Computed values

cadmium chloride (CdCl₂) (R3̄m) by r2SCAN+U, scaled to measurement => Mn²⁺ emission energy (r2SCAN+U) 1.88 eV
Si: the Si(001) surface with 4 Cl added and 2 Si removed, structure 69d7cc by PBEsol => energy relative to the starting structure 0.66 eV